First-principles data

| compound | space group | functional | hole effective mass m_h* harmonically averaged over directions [m0] |
|---|---|---|---|
| Ca3SbBr3 | Pm-3m | WC | 0.313 |